{"compound": "amorphous In2O3", "system": "In atom (bonded to 5 O; 2.22 Å from the defect) at an O vacancy (charge +2; the missing O was bonded to 3 In; nearest metals In at 2.2 Å, In at 2.3 Å, In at 2.4 Å, In at 3.1 Å and In at 3.2 Å)", "method": "LAK on r²SCAN geometries", "remark": "such values missed their lab check, which had only other elements; a learned potential made the glass", "QCC C_Q for In-115 [MHz]": -180}
{"compound": "amorphous In-Zn-O with In:Zn = 2:1", "system": "In atom (with a share of the trapped electrons; neighbours O at 2.08, 2.41, 2.41 and 2.45 Å; nearest metal In at 3.04 Å; 1.54 Å from the defect) at an O vacancy with one H 2.7 Å away (charge -1; as H on metal; the missing O was bonded to 3 In and 1 Zn; the metals nearest to the vacant site are In at 1.5 Å, In at 2.1 Å, Zn at 2.2 Å, In at 2.4 Å and In at 3.7 Å)", "method": "HSE06 on r²SCAN geometries", "remark": "such values missed their lab check, which had only other elements; a learned potential made the glass; it may ionize in a larger cell; metals trap two of the electrons, and in HSE06 such forms are almost never as stable as charge +1", "QCC C_Q for In-115 [MHz]": -461, "quadrupolar asymmetry parameter η_Q": 0.10}
{"compound": "amorphous In-Ga-O with In:Ga = 2:1", "system": "In atom (bonded to 6 O; 2.80 Å from the defect) at interstitial H (charge -1; as a hydroxyl; nearest metals Ga at 2.4 Å, In at 2.7 Å, In at 2.8 Å, Ga at 2.8 Å and In at 3.0 Å)", "method": "r²SCAN", "remark": "such values missed their lab check, which had only other elements; a learned potential made the glass; it may ionize in a larger cell; metals trap two of the electrons, and in HSE06 such forms are almost never as stable as charge +1", "QCC C_Q for In-115 [MHz]": 69, "quadrupolar asymmetry parameter η_Q": 0.49}
{"compound": "amorphous In-Ga-O with In:Ga = 3:1", "system": "In atom (bonded to 5 O at 2.09 to 2.23 Å), no defects, quench #6", "method": "HSE06 on r²SCAN geometries", "remark": "such values missed their lab check, which had only other elements; a learned potential made the glass", "QCC C_Q for In-115 [MHz]": 182}
{"compound": "a-InGaZnO (In:Ga:Zn = 10:1:1)", "system": "In atom (bonded to 5 O; to 6 O without the defect; 2.83 Å from the defect) at an O vacancy holding one H (charge +1; as H on metal; the missing O was bonded to 3 In and 1 Ga; nearest metals Ga at 1.9 Å, In at 2.3 Å, In at 2.5 Å, In at 2.8 Å and In at 3.5 Å)", "method": "LAK on r²SCAN geometries", "remark": "such values missed their lab check, which had only other elements; a learned potential made the glass", "QCC C_Q for In-115 [MHz]": 259}
{"compound": "amorphous In-Zn-O with In:Zn = 5:1", "system": "In atom (bonded to 5 O; to 6 O without the defect; 2.29 Å from the defect) at an O vacancy (charge +2; the missing O was bonded to 3 In; nearest metals In at 2.3 Å, In at 2.4 Å, In at 2.4 Å, In at 3.2 Å and In at 3.5 Å)", "method": "LAK on r²SCAN geometries", "remark": "such values missed their lab check, which had only other elements; a learned potential made the glass", "QCC C_Q for In-115 [MHz]": 303}